Computed values

B3LYP-D4/C-PCM with no outer waters predicts that [Cu(CH$_{4}$N$_{2}$S)(H$_{2}$O)$_{5}$]²⁺ in aqueous solution (octahedral, doublet, ligand bound by 1 S; ligand, in any protonation state: thiourea) (remark: a structure keeps a stray imaginary mode) has a bond length from Cu to the ligand's S of 2.339 Å, a shortest bond length from Cu to water of 2.050 Å and a longest bond length from Cu to water of 2.368 Å.